DFT results

* C substituting for Ge in plane 3 (site 3, 2 Ge and 2 Si neighbors) at the a-Ti0.62(Si,Ge)0.38/Si0.5Ge0.5 interface, sample 1: r2SCAN volume added by the dopant -16.7 Å³, energy left once the dopant is taken out 0.00069 eV, volume change left once the dopant is taken out, in size 0.34 Å³
* Si0.5Ge0.5 contacted by amorphous Ti0.50(Si,Ge)0.50 (wide sample 7) with Ga in place of Ge at site 5 of plane 3 (neighboring atoms: 2 Ge, 2 Si): r2SCAN volume added by the dopant -1.27 Å³, energy left once the dopant is taken out 0.00018 eV, volume change left once the dopant is taken out, in size 0.28 Å³
* a Σ3(111) grain boundary in Ir with O in hole 2: LDA (VASP, on a learned potential's structure) segregation energy per defect -1.73 eV
* Σ = 7 (0001) twist boundary in Ru: r2SCAN boundary energy 1.18 J/m², excess volume 0.120 Å, specific resistance 0.615 fΩ m²
* atomic oxygen on the Ti(0001) surface following a 870 L O2 exposure at 250 K: r2SCAN (VASP) adsorption energy of the last O atoms -4.74 eV, mean O adsorption energy -5.74 eV
* Σ3 coincidence site lattice (CSL) boundary on the (111) plane of Mo: LDA (CP2K, unrelaxed, basis: double-ζ polarised, grid ry: 600, mesh ang: 28, transmission mesh ang: 130) specific resistance 0.834 fΩ m²
* O adsorbed on monolayer Pt on Ru(0001) after exposure to 3 L of O2 at 400 K: kinetic Monte Carlo on the mean of r2SCAN and BEEF-vdW oxygen coverage 0.00 ML
* O on Pt(111) under +4% strain: the mean of r2SCAN and BEEF-vdW O adsorption energy from 1/2 to 1 ML -0.03 eV, energy of swapping the top two layers under oxygen 0.00 eV/atom
* (20-21) grain boundary in ruthenium with oxygen occupying interstitial position 3: r2SCAN excess volume 0.390 Å, specific resistance 0.611 fΩ m²
* Σ5(310) grain boundary in Mo with O in hole 3 and O for its roomy atom and O for its tight atom: r2SCAN excess volume 1.63 Å, specific resistance 2.031 fΩ m²
* Si(1+)→Si(2+)→O diffusion step of As (Si(110)/SiO2 interface, model C, entry 38, r(Si-Si) = 2.36 Å, θ(Si-O-Si) = 139°, ε = -1.2%): PET-MAD (a learned potential) energy change in the hop 0.460 eV
* Li migration along O-Si⁴⁺-O at the Si(001)/SiO2 interface under +1.0% strain (model A, charge state +1, around site 20, Si-O-Si angles 144° and 132°): HSE06 migration barrier 0.38 eV
* substitutional B on Si site 1 (1 Ti and 4 Si neighbors) in layer 1 of the a-Ti0.50Si0.50/Si interface (sample 10): r2SCAN (our DFT code, unrelaxed, k points: 4) segregation energy from the bulk -0.79 eV, shift of the electron barrier 0.178 eV
* As hopping along Se(for Si⁰)-Si¹⁺-O at a Si(110)/SiO2 interface, model A (entry 27: Si-Si 2.33 Å, Si-O-Si 143°) at -1.2% strain: r2SCAN (CP2K, relaxed, arrangements: 3, test path: True) migration barrier 1.98 eV
* As substituting for Ge in an amorphous Ti0.62(Si,Ge)0.38 contact film on Si0.5Ge0.5 (sample 1, site 7, 8 Ti and 1 Si neighbors): r2SCAN volume added by the dopant -0.729 Å³, energy left once the dopant is taken out 0.00060 eV, volume change left once the dopant is taken out, in size 0.051 Å³
* sample 2 of Si0.5Ge0.5 contacted by amorphous Ti0.62(Si,Ge)0.38 with the Si atom at site 1 of plane 3 (adjacent to 1 Ge and 3 Si) replaced by P: r2SCAN volume added by the dopant -2.78 Å³, energy left once the dopant is taken out 0.0013 eV, volume change left once the dopant is taken out, in size 0.32 Å³